| crystal | symmetry | case | method | remark | A_iso(¹³C) [MHz] | anisotropic ¹³C HFC A_aniso (A∥ = A_iso + 2A_aniso) [MHz] |
|---|---|---|---|---|---|---|
| 3C-SiC | F-43m | Ag on Si's site, 3C polytype, charge +1, spin 1, about C3v symmetry, nucleus: C with 3 Si at 1.88 Å and 1 Ag at 2.13 Å, 3.45 Å from the atom with the most spin | r2SCAN on HSE06 geometries | in a test radical the isotropic part was over 25% off the all-electron value | -0.36 | -2.08 |